First-principles data

Within rev-vdW-DF2 on r2SCAN+rVV10 geometries, single Sb atom on free-standing monolayer 1H-MoSe2 with a single Mo vacancy (remark: not checked against measurements; the top is a crossing of two electronic states; assumes that the spin changes freely; leaving the opening costs more) is found to have an Eb for penetration through the sheet, from the most stable site of 2.34 eV.

Within RPBE on r2SCAN+rVV10 geometries, single Fe atom on freestanding pristine monolayer 1T-PtS2 (remark: not checked against measurements; assumes that the spin changes freely) is found to have an Eb for penetration through the sheet, from the most stable site of 1.85 eV.

one W atom on free-standing monolayer 1H-MoS2 with a vacancy of one Mo and all its six S neighbours was studied in r2SCAN+rVV10 (remark: not checked against measurements; the empty opening is metastable; assumes that the spin changes freely; leaving the opening costs more; a lower state that displaces an atom of the sheet isn't counted), where its Eb for penetration through the sheet, from the most stable site equals 0.74 eV.

Within rev-vdW-DF2 on r2SCAN+rVV10 geometries, Mo adatom on free-standing 1T-phase PtSe2 monolayer with a single Pt monovacancy (remark: not checked against measurements; a much deeper state that heals the lattice may be missing; leaving the opening costs more; a lower state that displaces an atom of the sheet isn't counted) is found to have an Eb for penetration through the sheet, from the most stable site of 3.03 eV.

single Li atom on free-standing monolayer 1H-MoS2 with a single Mo vacancy was studied in HSE06+rVV10 on r2SCAN+rVV10 geometries (remark: not checked against measurements; leaving the opening costs more), where its Eb for penetration through the sheet, from the most stable site equals 0.67 eV.

Within HSE06+rVV10 on r2SCAN+rVV10 geometries, single Rh atom on free-standing monolayer 1H-MoSe2 with a single Mo vacancy (remark: not checked against measurements; leaving the opening costs more) is found to have an Eb for penetration through the sheet, from the most stable site of 4.62 eV.

Within rev-vdW-DF2 on r2SCAN+rVV10 geometries, single Ni atom on Se-deficient freestanding monolayer InSe, one Se atom removed from the top surface (remark: not checked against measurements) is found to have an Eb for penetration through the sheet, from the most stable site of 2.00 eV.

Within r2SCAN+rVV10, single Ni atom on S-deficient freestanding monolayer GaS, one S atom removed from the top surface (remark: not checked against measurements) is found to have an Eb for penetration through the sheet, from the most stable site of 2.93 eV.

single Co atom on freestanding graphene with a divacancy whose 4 edge carbons each bind a single H was studied in rev-vdW-DF2 on r2SCAN+rVV10 geometries (remark: not checked against measurements; assumes that the spin changes freely), where its Eb for penetration through the sheet, from the most stable site equals 1.33 eV.

single Ru atom on freestanding pristine monolayer 1T-PtS2 was studied in RPBE on r2SCAN+rVV10 geometries (remark: not checked against measurements; may not be converged; assumes that the spin changes freely), where its Eb for penetration through the sheet, from the most stable site equals 2.16 eV.

Within RPBE on r2SCAN+rVV10 geometries, single Ca atom on free-standing monolayer 1H-MoS2 with a single Mo vacancy (remark: not checked against measurements; assumes that the spin changes freely; leaving the opening costs more) is found to have an Eb for penetration through the sheet, from the most stable site of 1.47 eV.

Within rev-vdW-DF2 on r2SCAN+rVV10 geometries, one Y atom on free-standing monolayer 1H-MoTe2 with two Te vacancies, one in each face and as close as they can be (remark: not checked against measurements; leaving the opening costs more) is found to have an Eb for penetration through the sheet, from the most stable site of 0.91 eV.

Within r2SCAN+rVV10, single Pt atom on freestanding graphene with a divacancy whose 4 edge carbons each bind a single H (remark: not checked against measurements; the highest hop lies on one face, not in the crossing; a lower state that displaces an atom of the sheet isn't counted) is found to have an Eb for penetration through the sheet, from the most stable site of 1.38 eV.

one Li atom on free-standing monolayer 1H-WSe2 with one W vacancy was studied in r2SCAN+rVV10 (remark: not checked against measurements; leaving the opening costs more), where its Eb for penetration through the sheet, from the most stable site equals 0.95 eV.

one Zn adatom on free-standing monolayer 1H-MoS2 with a 21.8° pentagon-heptagon tilt boundary containing S-S bonds was studied in rev-vdW-DF2 on r2SCAN+rVV10 geometries (remark: not checked against measurements; the saddle is unconfirmed), where its Eb for penetration through the sheet, from the most stable site equals 0.83 eV.

single Nb atom on free-standing monolayer 1H-WSe2 with a single W vacancy was studied in RPBE on r2SCAN+rVV10 geometries (remark: not checked against measurements; leaving the opening costs more), where its Eb for penetration through the sheet, from the most stable site equals 7.69 eV.

Hf single atom + 2 V_S (adjacent, both top layer) in free-standing 1H-MoS2 monolayer was studied in r2SCAN+rVV10 (remark: not checked against measurements; leaving the opening costs more), where its Eb for penetration through the sheet, from the most stable site equals 4.07 eV.

Within r2SCAN+rVV10, one Pd atom on free-standing graphene bearing a double vacancy with 4 rim substitutions alternating between N and O (remark: not checked against measurements; may not be converged; leaving the opening costs more) is found to have an Eb for penetration through the sheet, from the most stable site of 0.47 eV.

Within r2SCAN+rVV10, single Ir atom on Se-deficient freestanding monolayer InSe, one Se atom removed from the top surface (remark: not checked against measurements) is found to have an Eb for penetration through the sheet, from the most stable site of 3.51 eV.

Within r2SCAN+rVV10, single Y atom on suspended single-layer 1T-SnS2 with one V_S in the top face (remark: not checked against measurements) is found to have an Eb for penetration through the sheet, from the most stable site of 2.73 eV.

Within HSE06+rVV10 on r2SCAN+rVV10 geometries, single Mg atom on suspended single-layer 1T-SnS2 with one V_S in the top face (remark: not checked against measurements; a lower state that displaces an atom of the sheet isn't counted) is found to have an Eb for penetration through the sheet, from the most stable site of 2.30 eV.

In adatom on substrate-free graphene with a V2 (divacancy) defect was studied in rev-vdW-DF2 on r2SCAN+rVV10 geometries (remark: not checked against measurements; leaving the opening costs more), where its Eb for penetration through the sheet, from the most stable site equals 0.67 eV.

Within RPBE on r2SCAN+rVV10 geometries, single Rh atom on free-standing monolayer 1H-WS2 with a single W vacancy (remark: not checked against measurements; leaving the opening costs more) is found to have an Eb for penetration through the sheet, from the most stable site of 3.45 eV.

one In atom on free-standing monolayer 1T-PtSe2 with two Se vacancies, one in each face and as close as they can be was studied in rev-vdW-DF2 on r2SCAN+rVV10 geometries (remark: not checked against measurements; may not be converged; leaving the opening costs more), where its Eb for penetration through the sheet, from the most stable site equals 0.91 eV.